DFT-LDA gives ordered Al₀.₂₅In₀.₇₅As₀.₅Sb₀.₅ in #42 an enthalpy of mixing ΔH_mix from the P-4m2 end members In₂AsSb and Al₂AsSb of 1.715 meV atom⁻¹. DFT (PBEsol) predicts that ordered Al₀.₅In₀.₅As₀.₅Sb₀.₅ in #25 has an enthalpy of mixing ΔH_mix from the P-4m2 end members In₂AsSb and Al₂AsSb of 9.646 meV atom⁻¹.